First-principles data

Q: What does scalar-relativistic LDA give for an isolated K⁰–Pt⁰ atom pair (lowest-energy state found, with respect to the isolated atoms) (remark: not checked against measurements)?
A: The interaction energy at a separation of 0.7 Å is 651.3 eV, the interaction energy at a separation of 0.8 Å is 383.4 eV and the interaction energy at a separation of 0.9 Å is 230.0 eV.

Q: What does scalar-relativistic LDA give for an isolated P⁰–Ag⁰ atom pair (lowest-energy state found, with respect to the isolated atoms) (remark: not checked against measurements)?
A: The interaction energy at a separation of 0.6 Å is 741.1 eV, the interaction energy at a separation of 0.7 Å is 452.5 eV, the interaction energy at a separation of 0.8 Å is 279.2 eV, the interaction energy at a separation of 0.9 Å is 167.9 eV, the interaction energy at a separation of 1 Å is 101.9 eV and the interaction energy at a separation of 1.1 Å is 62.43 eV.

Q: What does scalar-relativistic ωB97M-V give for an isolated Cr⁰–Tc⁰ atom pair (lowest-energy state found, with respect to the isolated atoms) (remark: not checked against measurements)?
A: The interaction energy at a separation of 0.6 Å is 956.9 eV, the interaction energy at a separation of 0.7 Å is 525.4 eV, the interaction energy at a separation of 0.8 Å is 290.0 eV, the interaction energy at a separation of 0.9 Å is 164.5 eV, the interaction energy at a separation of 1 Å is 94.97 eV and the interaction energy at a separation of 1.1 Å is 54.74 eV.

Task: estimate the scalar-relativistic MP2 result for an isolated H⁰–Rh⁰ atom pair (lowest-energy state found, with respect to the isolated atoms) (remark: not checked against measurements).
Answer: interaction energy at a separation of 0.6 Å 56.51 eV, interaction energy at a separation of 0.7 Å 30.54 eV, interaction energy at a separation of 0.8 Å 16.20 eV, interaction energy at a separation of 0.9 Å 7.932 eV, interaction energy at a separation of 1 Å 3.031 eV and interaction energy at a separation of 1.1 Å 0.128 eV

Q: What does scalar-relativistic r2SCAN give for an isolated Cr⁰–In⁰ atom pair (lowest-energy state found, with respect to the isolated atoms) (remark: not checked against measurements)?
A: The interaction energy at a separation of 1.2 Å is 68.36 eV, the interaction energy at a separation of 1.3 Å is 45.38 eV, the interaction energy at a separation of 1.4 Å is 30.13 eV, the interaction energy at a separation of 1.5 Å is 20.10 eV, the interaction energy at a separation of 1.6 Å is 13.40 eV and the interaction energy at a separation of 1.8 Å is 5.571 eV.

Q: What does scalar-relativistic LDA give for an isolated pair of neutral Kr and Sb atoms (lowest electronic state found, relative to the separate atoms) (remark: not checked against measurements)?
A: The interaction energy at a separation of 2.2 Å is 2.596 eV, the interaction energy at a separation of 2.4 Å is 1.450 eV, the interaction energy at a separation of 2.6 Å is 1.012 eV, the interaction energy at a separation of 2.8 Å is 0.523 eV, the interaction energy at a separation of 3 Å is 0.215 eV and the interaction energy at a separation of 3.25 Å is 0.034 eV.

Q: What does scalar-relativistic r2SCAN give for an isolated He⁰–F⁰ atom pair (lowest-energy state found, with respect to the isolated atoms) (remark: not checked against measurements)?
A: The interaction energy at a separation of 0.25 Å is 295.8 eV, the interaction energy at a separation of 0.3 Å is 191.5 eV, the interaction energy at a separation of 0.35 Å is 127.5 eV, the interaction energy at a separation of 0.4 Å is 87.05 eV, the interaction energy at a separation of 0.45 Å is 60.91 eV and the interaction energy at a separation of 0.5 Å is 43.80 eV.

Q: What does scalar-relativistic Hartree-Fock give for an isolated F⁰–Ni⁰ atom pair (lowest-energy state found, with respect to the isolated atoms) (remark: not checked against measurements)?
A: The interaction energy at a separation of 0.9 Å is 55.66 eV, the interaction energy at a separation of 1 Å is 33.36 eV, the interaction energy at a separation of 1.1 Å is 19.25 eV, the interaction energy at a separation of 1.2 Å is 10.19 eV, the interaction energy at a separation of 1.3 Å is 4.520 eV and the interaction energy at a separation of 1.4 Å is 1.024 eV.

Q: What does scalar-relativistic CCSD(T) give for an isolated B⁰–La⁰ atom pair (lowest-energy state found, with respect to the isolated atoms) (remark: not checked against measurements)?
A: The interaction energy at a separation of 0.45 Å is 808.9 eV, the interaction energy at a separation of 0.6 Å is 348.5 eV, the interaction energy at a separation of 0.7 Å is 212.3 eV, the interaction energy at a separation of 0.8 Å is 135.4 eV, the interaction energy at a separation of 0.9 Å is 87.97 eV and the interaction energy at a separation of 1 Å is 56.53 eV.

Q: What does scalar-relativistic CCSD(T) give for an isolated Be⁰–Br⁰ atom pair (lowest-energy state found, with respect to the isolated atoms) (remark: not checked against measurements)?
A: The interaction energy at a separation of 0.35 Å is 856.7 eV, the interaction energy at a separation of 0.4 Å is 624.1 eV, the interaction energy at a separation of 0.45 Å is 456.0 eV, the interaction energy at a separation of 0.5 Å is 336.8 eV, the interaction energy at a separation of 0.6 Å is 193.4 eV and the interaction energy at a separation of 0.7 Å is 119.1 eV.

Task: estimate the scalar-relativistic Hartree-Fock result for an isolated Ga⁰–Tl⁰ atom pair (lowest-energy state found, with respect to the isolated atoms) (remark: not checked against measurements; lacks spin-orbit coupling, which matters here).
Answer: interaction energy at a separation of 1.8 Å 6.730 eV, interaction energy at a separation of 2 Å 2.720 eV, interaction energy at a separation of 2.2 Å 0.906 eV and interaction energy at a separation of 2.4 Å 0.116 eV

Task: estimate the scalar-relativistic Hartree-Fock result for an isolated Pd⁰–La⁰ atom pair (lowest-energy state found, with respect to the isolated atoms) (remark: not checked against measurements).
Answer: interaction energy at a separation of 0.8 Å 702.9 eV, interaction energy at a separation of 0.9 Å 439.0 eV, interaction energy at a separation of 1 Å 271.5 eV, interaction energy at a separation of 1.1 Å 167.7 eV, interaction energy at a separation of 1.2 Å 104.2 eV and interaction energy at a separation of 1.3 Å 65.13 eV

Q: What does scalar-relativistic PBE0 give for an isolated pair of neutral B and K atoms (lowest electronic state found, relative to the separate atoms) (remark: not checked against measurements)?
A: The interaction energy at a separation of 0.07 Å is 12160.6 eV, the interaction energy at a separation of 0.1 Å is 7204.4 eV, the interaction energy at a separation of 0.125 Å is 5078.3 eV, the interaction energy at a separation of 0.15 Å is 3771.4 eV, the interaction energy at a separation of 0.2 Å is 2288.2 eV and the interaction energy at a separation of 0.25 Å is 1480.4 eV.

Q: What does scalar-relativistic Hartree-Fock give for an isolated P⁰–Ni⁰ atom pair (lowest-energy state found, with respect to the isolated atoms) (remark: not checked against measurements)?
A: The interaction energy at a separation of 1.8 Å is 2.592 eV.

Task: estimate the scalar-relativistic Hartree-Fock result for an isolated Rb⁰–Ru⁰ atom pair (lowest-energy state found, with respect to the isolated atoms) (remark: not checked against measurements).
Answer: interaction energy at a separation of 0.7 Å 802.6 eV, interaction energy at a separation of 0.8 Å 500.8 eV, interaction energy at a separation of 0.9 Å 313.7 eV, interaction energy at a separation of 1 Å 196.9 eV, interaction energy at a separation of 1.1 Å 125.9 eV and interaction energy at a separation of 1.2 Å 81.89 eV

Q: What does scalar-relativistic r2SCAN give for an isolated Ar⁰–Ge⁰ atom pair (lowest-energy state found, with respect to the isolated atoms) (remark: not checked against measurements)?
A: The interaction energy at a separation of 1.1 Å is 67.12 eV, the interaction energy at a separation of 1.2 Å is 44.93 eV, the interaction energy at a separation of 1.3 Å is 29.97 eV, the interaction energy at a separation of 1.4 Å is 19.99 eV, the interaction energy at a separation of 1.5 Å is 13.36 eV and the interaction energy at a separation of 1.6 Å is 8.956 eV.

Q: What does scalar-relativistic MP2 give for an isolated P⁰–Se⁰ atom pair (lowest-energy state found, with respect to the isolated atoms) (remark: not checked against measurements)?
A: The interaction energy at a separation of 1 Å is 89.89 eV, the interaction energy at a separation of 1.1 Å is 59.09 eV, the interaction energy at a separation of 1.2 Å is 37.55 eV, the interaction energy at a separation of 1.3 Å is 22.59 eV, the interaction energy at a separation of 1.4 Å is 12.46 eV and the interaction energy at a separation of 1.5 Å is 5.774 eV.

Task: estimate the scalar-relativistic CCSD(T) result for an isolated C⁰–Tl⁰ atom pair (lowest-energy state found, with respect to the isolated atoms) (remark: not checked against measurements; lacks spin-orbit coupling, which matters here).
Answer: interaction energy at a separation of 1.4 Å 8.161 eV, interaction energy at a separation of 1.5 Å 4.348 eV, interaction energy at a separation of 1.6 Å 1.929 eV, interaction energy at a separation of 1.8 Å -0.809 eV and interaction energy at a separation of 2 Å -2.126 eV

Q: What does scalar-relativistic PBE0 give for an isolated Cl⁰–Pd⁰ atom pair (lowest-energy state found, with respect to the isolated atoms) (remark: not checked against measurements)?
A: The interaction energy at a separation of 0.25 Å is 8333.7 eV, the interaction energy at a separation of 0.3 Å is 5539.4 eV, the interaction energy at a separation of 0.35 Å is 3834.3 eV, the interaction energy at a separation of 0.4 Å is 2670.3 eV, the interaction energy at a separation of 0.45 Å is 1914.3 eV and the interaction energy at a separation of 0.5 Å is 1410.3 eV.

Task: estimate the scalar-relativistic LDA result for an isolated Ru⁰–Cs⁰ atom pair (lowest-energy state found, with respect to the isolated atoms) (remark: not checked against measurements).
Answer: interaction energy at a separation of 0.35 Å 8968.4 eV, interaction energy at a separation of 0.4 Å 6194.9 eV, interaction energy at a separation of 0.45 Å 4474.7 eV, interaction energy at a separation of 0.5 Å 3318.8 eV, interaction energy at a separation of 0.6 Å 1883.3 eV and interaction energy at a separation of 0.7 Å 1086.6 eV

Task: estimate the scalar-relativistic Hartree-Fock result for an isolated Tc⁰–W⁰ atom pair (lowest-energy state found, with respect to the isolated atoms) (remark: not checked against measurements).
Answer: interaction energy at a separation of 0.8 Å 632.3 eV, interaction energy at a separation of 0.9 Å 372.8 eV and interaction energy at a separation of 1 Å 222.1 eV

Task: estimate the scalar-relativistic ωB97M-V result for an isolated Sc⁰–Ti⁰ atom pair (lowest-energy state found, with respect to the isolated atoms) (remark: not checked against measurements).
Answer: interaction energy at a separation of 1.8 Å 0.926 eV and interaction energy at a separation of 2 Å 0.340 eV

Q: What does scalar-relativistic LDA give for an isolated Mg⁰–Mn⁰ atom pair (lowest-energy state found, with respect to the isolated atoms) (remark: not checked against measurements)?
A: The interaction energy at a separation of 1 Å is 58.69 eV, the interaction energy at a separation of 1.1 Å is 37.23 eV, the interaction energy at a separation of 1.2 Å is 24.16 eV, the interaction energy at a separation of 1.3 Å is 15.94 eV, the interaction energy at a separation of 1.4 Å is 10.78 eV and the interaction energy at a separation of 1.5 Å is 7.460 eV.

Q: What does scalar-relativistic LDA give for an isolated O⁰–P⁰ atom pair (lowest-energy state found, with respect to the isolated atoms) (remark: not checked against measurements)?
A: The interaction energy at a separation of 0.8 Å is 65.66 eV, the interaction energy at a separation of 0.9 Å is 32.20 eV, the interaction energy at a separation of 1 Å is 12.91 eV, the interaction energy at a separation of 1.1 Å is 2.136 eV, the interaction energy at a separation of 1.2 Å is -3.632 eV and the interaction energy at a separation of 1.3 Å is -6.481 eV.